Cs$_2$PbZn$_2$S$_4$ (space group C2/m), chlorine replacing sulfur (ClS) (3-fold site), 1 in 12 by r2SCAN+rVV10 (remark: doubtful: it includes the strain energy of another functional's geometry) => substitution energy 0.8 eV